Calculated properties

r²SCAN+rVV10 gives the Li-Pd compound Li3Pd4 (space group R-3) a crystal density of 8.03 g/cc, an energy relative to competing phases of 45 meV/atom, an atomization energy per atom of 3.55 eV/atom and a density of states at the Fermi level of 0.40 per eV per atom.

r²SCAN+rVV10 predicts that Au3TiTe4 (space group P2/m) has a crystal density of 9.09 g/cc, an energy relative to competing phases of 159 meV/atom, an atomization energy per atom of 3.45 eV/atom and a density of states at the Fermi level of 0.58 per eV per atom.